Computed values

Calculations on one Ne atom in amorphous SiO2 of ordinary density, built by bond switching (at one cell's lowest site, centred 3.1 Å from the nearest atom of the undisturbed glass, closest contact Ne to O 3.10 Å, at rest) with r2SCAN+rVV10 (remark: the glass is a bond-switching model) yield a rigid-host harmonic ω_max of the guest of 60 1/cm, a 2nd highest harmonic frequency of the guest (host atoms fixed) of 50 1/cm and an ω_harm of the guest (3rd highest mode, fixed host) of 30 1/cm.